SiO2(101) surface (α-cristobalite) bearing 4.9 OH/nm² as single silanols, reaction O-Ni(dmamp)* + H2O → O-Ni(OH)* + Hdmamp (co-reactant's ligand exchange; following O-H* + Ni(dmamp)2 → O-Ni(dmamp)* + Hdmamp; the grafted Ni is bonded to one O and one OH of the surface; dmamp = 1-dimethylamino-2-methyl-2-propoxo), slab model with a 1.63 nm² lateral cell
functional: RPBE//r2SCAN+rVV10
remark: not checked against measurements; the reference surface isn't in its lowest form; the reference surface relaxed to a lower form
desorption energy of the gas-phase product: 0.48 eV

β-Si3N4(0001) with 6.0 NH2 and 6.0 NH per nm², etch step (*N)2Si(OH)2 + H2O(g) + H2O(g) → (*N)Si(OH)3 + *NH + H2O(g) (H2O breaking the Si-N back bond, with a second H2O as the proton's relay; once the site has reacted with 1 H2O; the site also has a dative bond to *NH2), 1.50 nm² cell
functional: HSE06-D3(BJ)//r2SCAN+rVV10 with a ωB97M-V cluster correction
remark: not checked against measurements; a better way to the gas may need less; includes the relief of any strain from the step before; other bonds change too
desorption energy E_des of the volatile product: 0.72 eV

H-covered Si(100)-(2×1) at 1 ML (one H per dimer atom), reaction Si-H* + VOCl3 → Si-VOCl2* + HCl (ligand exchange on a hydrogen-ended surface), slab model with a 1.18 nm² lateral cell
functional: r2SCAN+rVV10
remark: not checked against measurements; includes a rearrangement after desorption
desorption energy of the gas-phase product: -0.20 eV